formula & system & functional & remark & projectile depth in the 45.6 fs snapshot [Å] & projectile depth in the 57.7 fs snapshot [Å] & projectile depth in the 69.6 fs snapshot [Å] & projectile depth in the 81.5 fs snapshot [Å] & projectile depth in the 93.2 fs snapshot [Å] & projectile depth in the 105 fs snapshot [Å] \\
\hline
graphite cut parallel to the (0001) plane & one impact of a neutral 14 eV Ar atom, approach at 45° from perpendicular, extrapolated incoming path passing two first-layer C atoms at 2.00 and 1.01 Å, target temperature 0 K, depth increasing inward from the highest host atom & r2SCAN molecular dynamics & one trajectory, not a mean & -1.62 & -1.79 & -2.08 & -2.42 & -2.76 & -3.11 \\